Computed values

Crystal & Symmetry & Case & Functional & Remark & Result \\
\hline
ordered Ta$_{0.75}$Nb$_{0.25}$P & Pmm2 & neutral V$_\text{P}$ center (site 2 of 4), 32-atom supercell, elemental reference states & DFT (PBEsol) & - & energy of formation 4.49 eV \\
ScAg2CoF7 & Imma & O substituting for F (next to 1 Sc), 1 in 28 & DFT (PBEsol) & not the ground state; doubtful & calculated largest spacing between adjacent energy levels near the Fermi level 0.567 eV; calculated energy gap between occupied and unoccupied states 0.000 eV \\